Simulation summary

Formula & System & Theory & Remark & Result \\
\hline
reaction IrCp(CO)2* + O* → Ir(cyclo[CCHCHCHCH])(CO)2* + OH* on Ir(111) precovered with 5.0 O per nm² & slab area 1.61 × 10⁻¹⁴ cm² per cell & harmonic transition-state theory on optB88-vdW//rev-vdW-DF2 & the same calculation in rev-vdW-DF2 missed its lab check on clean surfaces' barriers; an adsorbate's ring lies on the surface, and has nearly left its metal; may be too fast, as any rise to the separated fragments isn't counted & log10 of the forward rate constant in site⁻¹ s⁻¹ at 200 °C and unit coverages 3.5; log10 of the forward rate constant in site⁻¹ s⁻¹ at 300 °C and unit coverages 5.3; log10 of the forward rate constant in site⁻¹ s⁻¹ at 400 °C and unit coverages 6.6 \\
reaction Cu(P(CH3)3)(acac)* → Cu(acac)* + P(CH3)3* on Al-terminated θ-CuAl2(001) precovered with 2.7 CH3CH(CH2)CH3 per nm² & 1.83 nm² cell, acac: acetylacetonate & harmonic transition-state theory on r²SCAN+rVV10//rev-vdW-DF2 & the same calculation in rev-vdW-DF2 missed its lab check on clean surfaces' barriers; the surface itself rearranges; a bond is so stretched that an adsorbate may be little more than its pieces; the layer rearranges into a higher form than its reference, and a lower one may exist; an adsorbed state may be short-lived; it may split as it lands; the saddle has no imaginary mode on a rigid slab; the search may have missed a lower arrangement of the layer; may be too fast, as any rise to the separated fragments isn't counted; further bonds break past the saddle & log10(k$_{1}$/s⁻¹), forward step, T = 200 °C 1.1; log10(k$_{1}$/s⁻¹), forward step, T = 300 °C 3.1; log10(k$_{1}$/s⁻¹), forward step, T = 400 °C 4.4 \\
the reaction TiCpCl3* → Ti(cyclo[CCHCHCHCH])Cl3* + H* on Al-terminated Al3Ti(110) precovered with 8.6 Cl per nm² & 1.4 nm² cell & harmonic transition-state theory on rev-vdW-DF2 & this method missed its lab check on clean surfaces' barriers; the surface itself rearranges; an adsorbed state may be short-lived; the layer rearranges into a higher form than its reference, and a lower one may exist; may include a further rebuilding of the surface; the layer is metastable; may be too fast, as any rise to the separated fragments isn't counted & log10(k$_{1}$/s⁻¹), forward step, T = 200 °C -8.2; log10(k$_{1}$/s⁻¹), forward step, T = 300 °C -4.7; log10(k$_{1}$/s⁻¹), forward step, T = 400 °C -2.1 \\
reaction Al(EtCp)(CH3)2* → Al(CH3)2* + (EtCp)* on Al/Ru-terminated RuAl(110) & - & harmonic transition-state theory on rev-vdW-DF2 & this method missed its lab check on barriers; an adsorbate's ring lies on the surface, and has nearly left its metal; further bonds break past the saddle & log10(k$_{1}$/s⁻¹), forward step, T = 200 °C 12.4; log10(k$_{1}$/s⁻¹), forward step, T = 300 °C 12.7; log10(k$_{1}$/s⁻¹), forward step, T = 400 °C 12.9 \\
reaction (EtCp)* → cyclo[C(CHCH3)CHCHCHCH]* + H* on Al-terminated Ni2Al3(10-11) & - & harmonic transition-state theory on rev-vdW-DF2 & this method missed its lab check on barriers & log10(k$_{1}$/s⁻¹), forward step, T = 200 °C 3.7; log10(k$_{1}$/s⁻¹), forward step, T = 300 °C 5.3; log10(k$_{1}$/s⁻¹), forward step, T = 400 °C 6.5; log10 k$_{b}$ (s⁻¹ per site, unit coverages) at 300 °C 1.3 \\
reaction Cu(cod)* → Cu* + cod* on Al/Cu-terminated η2-CuAl(001) (axes b < c < a) & cod: 1,5-cyclooctadiene & harmonic transition-state theory on RPBE//rev-vdW-DF2 & - & log10(k$_{1}$/s⁻¹), forward step, T = 200 °C 7.2; log10(k$_{1}$/s⁻¹), forward step, T = 300 °C 8.2; log10(k$_{1}$/s⁻¹), forward step, T = 400 °C 8.9; log10 k$_{b}$ (s⁻¹ per site, unit coverages) at 300 °C 6.8 \\
splitting of AlH$_{2}$(CH$_{3}$)* into AlH$_{2}$* and CH$_{3}$* on the NiAl(100) surface with aluminum as the outermost layer & - & harmonic transition-state theory on RPBE//rev-vdW-DF2 & no saddle was found on the path & log10(k$_{1}$/s⁻¹), forward step, T = 200 °C 4.5; log10(k$_{1}$/s⁻¹), forward step, T = 300 °C 6.0; log10(k$_{1}$/s⁻¹), forward step, T = 400 °C 7.0; log10 k$_{b}$ (s⁻¹ per site, unit coverages) at 300 °C 5.4; log₁₀ of the surface reaction probability per collision from the gas phase at 300 °C 0.0 \\
Rh(cod)(Cp)* → Rh(cyclo-CCHCHCHCH)(cod)* + H* step on Rh(100) & cod: 1,5-cyclooctadiene & harmonic transition-state theory on optB88-vdW//rev-vdW-DF2 & the same calculation in rev-vdW-DF2 missed its lab check on barriers & log10(k$_{1}$/s⁻¹), forward step, T = 200 °C 5.6; log10(k$_{1}$/s⁻¹), forward step, T = 300 °C 6.9; log10(k$_{1}$/s⁻¹), forward step, T = 400 °C 7.7; log₁₀ of the surface reaction probability per collision from the gas phase at 300 °C 0.0 \\
reaction HCl* → Cl* + H* on Si-terminated tetragonal WSi$_{2}$(112) precovered with 8.0 Cl per nm² & slab area 1.24 × 10⁻¹⁴ cm² per cell & harmonic transition-state theory on optB88-vdW//rev-vdW-DF2 & the same calculation in rev-vdW-DF2 missed its lab check on clean surfaces' barriers; the surface itself rearranges; the layer rearranges into a lower form than its reference; the layer has a lower arrangement that the search missed; counts from the reactant's rearranged layer; may include a further rebuilding of the surface & log10(k$_{1}$/s⁻¹), forward step, T = 200 °C 5.4; log10(k$_{1}$/s⁻¹), forward step, T = 300 °C 6.4; log10(k$_{1}$/s⁻¹), forward step, T = 400 °C 7.1 \\
reaction Ru(acac)3* → Ru(CH$_{3}$C(O)CHC(CH$_{2}$)O)(acac)2* + H* on Ru(10$\bar{1}$5) precovered with 4.1 CH$_{3}$ per nm² & 1.69 nm² cell, acac: acetylacetonate & harmonic transition-state theory on rev-vdW-DF2 & this method missed its lab check on clean surfaces' barriers; may be too fast, as any rise to the separated fragments isn't counted & log10(k$_{1}$/s⁻¹), forward step, T = 200 °C 4.8; log10(k$_{1}$/s⁻¹), forward step, T = 300 °C 6.1; log10(k$_{1}$/s⁻¹), forward step, T = 400 °C 7.0 \\
reaction Mo(PhMe)2* → Mo(cyclo[C(CH2)CHCHCHCHCH])(PhMe)* + H* on Mo(110) precovered with 9.1 CO per nm² & slab area 1.75 × 10⁻¹⁴ cm² per cell & harmonic transition-state theory on rev-vdW-DF2 & this method missed its lab check on clean surfaces' barriers; may be too fast, as any rise to the separated fragments isn't counted & log10(k$_{1}$/s⁻¹), forward step, T = 200 °C 11.4; log10(k$_{1}$/s⁻¹), forward step, T = 300 °C 11.7; log10(k$_{1}$/s⁻¹), forward step, T = 400 °C 12.0 \\
elementary step NH$_{3}$(ads) + I(ads) → NH$_{2}$(ads) + HI(ads) on D023-ZrAl$_{3}$(110) (Al termination) & - & harmonic transition-state theory on rev-vdW-DF2 & this method missed its lab check on barriers & log10 of the forward rate constant in site⁻¹ s⁻¹ at 200 °C and unit coverages -6.6; log10 of the forward rate constant in site⁻¹ s⁻¹ at 300 °C and unit coverages -3.4; log10 of the forward rate constant in site⁻¹ s⁻¹ at 400 °C and unit coverages -1.1; log10 k$_{b}$ (s⁻¹ per site, unit coverages) at 300 °C 4.6 \\
CH$_{2}$CHCHCH(ads) → CHCHCHCH(ads) + H(ads) on HfN(100) with mixed Hf/N termination & - & harmonic transition-state theory on RPBE//rev-vdW-DF2 & - & log10(k$_{1}$/s⁻¹), forward step, T = 200 °C 1.9; log10(k$_{1}$/s⁻¹), forward step, T = 300 °C 3.8; log10(k$_{1}$/s⁻¹), forward step, T = 400 °C 5.2; log10 k$_{b}$ (s⁻¹ per site, unit coverages) at 300 °C 4.7 \\
H-transfer step from adsorbed Co(CH$_{2}$CHCH$_{2}$)(CO)$_{3}$ to the Co(0001) surface, Co(CH$_{2}$CHCH$_{2}$)(CO)$_{3}$* → Co(CH$_{2}$CHCH)(CO)$_{3}$* + H* & - & harmonic transition-state theory on RPBE//rev-vdW-DF2 & a ligand is bound by another atom than usual; it probably has a faster way to split & log10(k$_{1}$/s⁻¹), forward step, T = 200 °C 7.4; log10(k$_{1}$/s⁻¹), forward step, T = 300 °C 8.4; log10(k$_{1}$/s⁻¹), forward step, T = 400 °C 9.1 \\
reaction Pt(CH3)3(Cp)* → Pt(CH2)(CH3)2(Cp)* + H* on Si-terminated PtSi(011) (axes b < a < c) precovered with 2.5 H per nm² & slab area 1.58 × 10⁻¹⁴ cm² per cell & harmonic transition-state theory on optB88-vdW//rev-vdW-DF2 & the same calculation in rev-vdW-DF2 missed its lab check on clean surfaces' barriers; may be too fast, as any rise to the separated fragments isn't counted & log10(k$_{1}$/s⁻¹), forward step, T = 200 °C 2.1; log10(k$_{1}$/s⁻¹), forward step, T = 300 °C 3.7; log10(k$_{1}$/s⁻¹), forward step, T = 400 °C 4.9 \\
Ta(NH$_{2}$)I$_{4}$_ad + H_ad → Ta(NH$_{2}$)I$_{3}$_ad + HI_ad on TaN(10$\bar{1}$1) (ε phase, N-terminated) & - & harmonic transition-state theory on RPBE//rev-vdW-DF2 & the barrier may be far too high, as the path may not begin at the reactant's lowest pose; no saddle, and the path may rise further & log10 of the forward rate constant in site⁻¹ s⁻¹ at 200 °C and unit coverages -9.6; log10 of the forward rate constant in site⁻¹ s⁻¹ at 300 °C and unit coverages -5.7; log10 of the forward rate constant in site⁻¹ s⁻¹ at 400 °C and unit coverages -2.9; log10 k$_{b}$ (s⁻¹ per site, unit coverages) at 300 °C 4.8 \\